Computed values

formula; system; method; remark; result
pristine Cu(111); "reaction [C5H9O2]* + HfCl4 → Cl* + [C5H9O2]HfCl3* at a full inhibitor layer of pivalic acid (bound by tBuCOOH → C5H9O2* + ½ H2; 3.4 per nm²), simulation cell cross-section 1.48 nm²"; r²SCAN+rVV10; "not checked against measurements; a chelated product may be lower; a product has no bond to the surface, and might desorb"; ΔE_r for forming the adsorbed products from the non-interacting reactants -0.81 eV
the reaction cyclo[C(CH3)(SiH)CHCHCHCH]* → (MeCp)* + SiH* on Sc/Si-terminated ScSi(010) (axes c < a < b); -; optB88-vdW//rev-vdW-DF2; "not checked against measurements; the program warned about an electronic state"; reaction energy with each species adsorbed separately -1.62 eV
the reaction TiI4* → TiI3* + I* on Al-terminated γ-TiAl(110); -; optB88-vdW//rev-vdW-DF2; "this method puts whole depositions too far uphill; an adsorbed state has a lower form, perhaps behind a barrier"; reaction energy with each species adsorbed separately -1.33 eV
amorphous SiO2 with 1.4 free OH per nm²; ligand transfer O* + SF4 → O-SF3* + F*, which hands F to a top Si atom (originally bonded to 4 O), 1.45 nm^2 surface supercell; RPBE//r²SCAN+rVV10; "not checked against measurements; one patch of a glass that a learned potential made; other bonds change too; the site is in a strained three-membered ring; the surface is metastable, as it has a lower form"; reaction energy with the separated reactants as the zero of energy -0.72 eV
clean C54-TiSi2(001); reaction HfCp2Cl2 → Hf(C5H5)2Cl* + Cl* (HfCp2Cl2 = dichlorobis(cyclopentadienyl)hafnium), simulation cell cross-section 1.57 nm²; optB88-vdW//r²SCAN+rVV10; "not checked against measurements; the slab has a lower form"; ΔE_r for forming the adsorbed products from the non-interacting reactants -1.94 eV
the reaction PO* → O* + P* on Si-terminated Mo3Si(110); -; optB88-vdW//rev-vdW-DF2; not checked against measurements; reaction energy with each species adsorbed separately -0.74 eV
the reaction Al(CH2CHCH2)Cl* → Al(CH2CHCH2)* + Cl* on Al/Ni-terminated NiAl(110); -; RPBE//rev-vdW-DF2; this method puts whole depositions too far uphill; reaction energy with each species adsorbed separately 0.56 eV
POF3* → PF3* + O* on Rh(211); -; RPBE//rev-vdW-DF2; not checked against measurements; reaction energy with each species adsorbed separately -0.84 eV